Calculated properties

With HSE06-D3//r2SCAN+rVV10, we obtain for AlMe2Cl adsorbed on a free monolayer of MoS2 (0.72 intact molecules per nm²) (remark: not checked against measurements) an adsorption energy referenced to half a gas-phase [AlMe2Cl]2 molecule of -0.14 eV.